Crystal & Case & Functional & Remark & E$_b$ (positive if bound) vs. interstitial H 6.0 Å into amorphous InGaZnO$_4$, E$_F$ at mid-gap of amorphous InGaZnO$_4$ [eV] \\
\hline
missing O atom with H added, near the boundary of amorphous SiO$_2$ on amorphous InGaZnO$_4$ & d$_{int}$ = 6.4 Å (in a-InGaZnO$_4$, from interface #1) & HSE06 & one site in one model; a nearby site is lower; a lower state of another sort isn't counted; a lower structure may be missing; the passivant doesn't stay bonded at the defect; binding against interstitial H probably comes from the glass's unlike sites, not an attraction; includes a wider rearrangement of the stack; an unsure charge correction; not checked against measurements & 0.81 \\